We ran r²SCAN on Ni(CN)Cl in Immm and found that its ΔH<sub>f</sub> is -0.11 eV atom⁻¹.
We ran r²SCAN on Mn2Fe2PtZn in P4/nmm and found that its ΔH<sub>f</sub> is -0.22 eV atom⁻¹.
We ran r²SCAN on Li<sub>2</sub>SiS<sub>3</sub> in Cmc2<sub>1</sub> and found that its ΔH<sub>f</sub> is -1.21 eV atom⁻¹.
We ran HSEsol on RbLuHfO<sub>4</sub> in P2<sub>1</sub>/c and found that its ΔH<sub>f</sub> is -3.25 eV atom⁻¹.
When CaBe<sub>2</sub>O<sub>3</sub> in Cmc2<sub>1</sub> is calculated with r2SCAN0, the ΔH<sub>f</sub> is -3.05 eV atom⁻¹.
When Na3VO4 in I-42m is calculated with r²SCAN, the ΔH<sub>f</sub> is -2.32 eV atom⁻¹. In experiments on Na3VO4 (phase not stated), the formation enthalpy is -1756 kJ/mol (hexagonal).
When CuNiO<sub>2</sub> in C2/m is calculated with r²SCAN, the ΔH<sub>f</sub> is -0.88 eV atom⁻¹.
We ran r²SCAN on CaPbTeO<sub>6</sub> in P4<sub>2</sub>nm and found that its ΔH<sub>f</sub> is -1.58 eV atom⁻¹.
We ran r²SCAN on CsKMnSe<sub>4</sub> in Cc and found that its ΔH<sub>f</sub> is -0.93 eV atom⁻¹.
We ran r²SCAN on HfNi2Zn in Fm-3m and found that its ΔH<sub>f</sub> is -0.42 eV atom⁻¹.
We ran r²SCAN on Tl2AlF5 in P4/mmm and found that its ΔH<sub>f</sub> is -2.92 eV atom⁻¹.
When ZnGe(PO<sub>4</sub>)<sub>2</sub> in C2/m is calculated with HSE06, the ΔH<sub>f</sub> is -2.03 eV atom⁻¹.
When CaI<sub>2</sub> in P4<sub>2</sub>/m is calculated with r²SCAN, the ΔH<sub>f</sub> is -1.84 eV atom⁻¹. In the lab, CaI2 (P-3m1) shows a formation enthalpy of -535.9 kJ/mol (298 K).
We ran r²SCAN on CsNa<sub>11</sub>Th<sub>6</sub>F<sub>36</sub> in R3 and found that its ΔH<sub>f</sub> is -3.81 eV atom⁻¹.
We ran r²SCAN on Li<sub>3</sub>RuO<sub>4</sub> in I-43m and found that its ΔH<sub>f</sub> is -1.80 eV atom⁻¹.
We ran r²SCAN on Na<sub>4</sub>CO<sub>4</sub> in I-42m and found that its ΔH<sub>f</sub> is -1.55 eV atom⁻¹.
When Ta3GaC2 in P-3m1 is calculated with r²SCAN, the ΔH<sub>f</sub> is -0.55 eV atom⁻¹.
We ran PBE on ScTa<sub>4</sub>WPt<sub>2</sub> in P-4m2 and found that its ΔH<sub>f</sub> is -0.36 eV atom⁻¹.
We ran PBE on La<sub>3</sub>Co<sub>2</sub>Ta<sub>2</sub>O<sub>12</sub> in P1 and found that its ΔH<sub>f</sub> is -2.61 eV atom⁻¹.
When Rh<sub>2</sub>B in Pnma is calculated with r²SCAN, the ΔH<sub>f</sub> is -0.23 eV atom⁻¹.
We ran PBE on TiNb<sub>3</sub>O<sub>6</sub> in R-3 and found that its ΔH<sub>f</sub> is -2.55 eV atom⁻¹.
We ran r²SCAN on Sr<sub>2</sub>ScTaO<sub>6</sub> in Fm-3m and found that its ΔH<sub>f</sub> is -3.48 eV atom⁻¹.
When Si4H9Cl5 in P1 is calculated with r2SCAN+D4, the ΔH<sub>f</sub> is -0.51 eV atom⁻¹.
When DyGa in Cmcm is calculated with PBE, the ΔH<sub>f</sub> is -0.63 eV atom⁻¹.